First-principles data

B3LYP-D4/C-PCM run on the second intermediate in the aqueous cleavage of the Si-Si bond of Si(SiH3)2(OH)-SiH3 (a cluster model of silicon) by HF, 1 further explicit water, etchant at 1 mol/L, associative path; at this point: with the bond broken and a new group on the center finished: Si(central)–Si(leaving) bond length = 4.060 Å, d(Si–F) of the new bond = 1.646 Å, angle between the newly bound group and the leaving group at the reaction center = 174 degrees
ωB97M-V//ωB97X-D3(BJ) run on gaseous C2F5, name: pentafluoroethyl radical finished: C 2p character of the orbital vacated on vertical ionization = 54 %, F 2p character of the orbital vacated on vertical ionization = 31 %, C 2s character of the orbital vacated on vertical ionization = 9 %, fraction of the vertically ionized orbital outside the occupied free-atom shells = 6 %, rms radius of the orbital vacated by ionization without geometry relaxation = 1.3 Å
ωB97M-V/SMD//B3LYP-D4 run on Ge–Si scission by OH⁻(aq) in SiGe underneath its native oxide (cluster model: Ge(OSiH₃)₃-SiH₃), with 3 extra explicit water molecules and 1 M etchant, via an associative route (remark: this method missed its lab check) finished: ΔG_RC relative to isolated reactants (T = 25 °C) = 37.0 kJ mol⁻¹, Gibbs free energy of the first intermediate (adduct) relative to the separated reactants at 25 °C = -14.0 kJ mol⁻¹, ΔG_TS2 relative to the free reactants (Ge-Si breaking, T = 25 °C) = 92.7 kJ mol⁻¹, ΔG(IM2) relative to isolated reactants (bond cleaved, new group on central atom, T = 25 °C) = 89.2 kJ mol⁻¹, ΔG‡ for H transfer via TS3 measured from the separated reactants at 25 °C = 89.3 kJ mol⁻¹, ΔG_PC relative to isolated reactants (T = 25 °C) = -54.2 kJ mol⁻¹
RPBE//rev-vdW-DF2 run on reaction TiCl4(g) + 14/3 Al(CH3)2Cl(g) + 7/2 H2(g) → TiAl(s) + 7/3 Al(CH3)Cl2(g) + 4/3 AlCl3(g) + 7 CH4(g) (remark: this method missed its lab check, putting depositions too far uphill) finished: E_elec(products) − E_elec(reactants) = -4.47 eV, free energy change of the reaction at 200 °C, 1 bar of each gas = -4.06 eV, free energy change of the reaction at 300 °C, 1 bar of each gas = -4.09 eV, free energy change of the reaction at 400 °C, 1 bar of each gas = -4.09 eV
r2SCAN+rVV10//rev-vdW-DF2 run on surface-bound CH₃C(CH₂)NH₂ on (001)-oriented, Mo/N-terminated beta-phase Mo₂N (remark: the same calculation in rev-vdW-DF2 missed its lab check) finished: adsorption energy E_ads (negative = bound) = -2.40 eV, E_form (ref. CH₄(g), NH₃(g), H₂(g)) = 1.24 eV
r2SCAN run on the fcc Cu(111) / bcc Mo(110) junction, listed from the bottom up, matched at 10:8 surface cells, strained by up to 0.9%, each crystal's close-packed rows turned from the last one's by 6° (remark: this method missed its lab check; an idealized interface) finished: W_ad of the Cu/Mo interface with Cu below = 3.58 J/m2
scalar-relativistic PBE0 run on two-atom system of uncharged Pd and Re in free space, lowest-lying state found, unrestricted orbitals (remark: unlike r2SCAN's) finished: number of unpaired electrons (n_α − n_β) at r = 0.4 Å = 3, number of unpaired electrons (n_α − n_β) at r = 1.1 Å = 3, number of unpaired electrons (n_α − n_β) at r = 1.6 Å = 1
r2SCAN+rVV10 run on antipolar Pbca phase of HfO₂, pinned to the (001) surface mesh of the polar phase at +2% biaxial strain, own lowest-energy film orientation (remark: not checked against measurements) finished: min(a_pc, b_pc, c_pc) = 4.916 Å, middle pseudocubic lattice parameter = 5.119 Å, length of the longest pseudocubic cell edge = 5.336 Å